We ran r2SCAN+rVV10 on Mg2Ge3O8 (C2/m) and found that its shear modulus μ is 62 GPa and its Young modulus is 164 GPa.

When AgIn2SbTe2 (Cm) is calculated with r2SCAN+rVV10, the shear modulus μ is 16 GPa and the Young modulus is 42 GPa.

When tetragonal Nb7InGa24 (P4/mmm) is calculated with r²SCAN, the shear modulus μ is 61 GPa and the Young modulus is 156 GPa.

When cubic CdMnCr4S8 (F-43m) is calculated with r²SCAN, the shear modulus μ is 36 GPa and the Young modulus is 94 GPa.

We ran r2SCAN+rVV10 on AgTe3 (Im-3m) and found that its shear modulus μ is 24 GPa and its Young modulus is 64 GPa.

We ran PBEsol on triclinic La8V7WO32 (P1) and found that its shear modulus μ is 42 GPa and its Young modulus is 111 GPa.

We ran r²SCAN on Hf2Ti2N3 (C2/m) and found that its shear modulus μ is 138 GPa and its Young modulus is 346 GPa.

When triclinic MnHf14ZrO32 (P1) is calculated with r²SCAN, the shear modulus μ is 100 GPa and the Young modulus is 261 GPa.